Computed values

W (space group Pm-3n), A15 structure, in tension along [111], other stresses relaxed by r2SCAN meta-GGA (remark: this method missed its lab check; the functionals may not fail in the same way) => ideal tensile strength σ_ideal at the first Cauchy stress maximum 31.0 GPa, ideal strength to Young's modulus ratio 0.106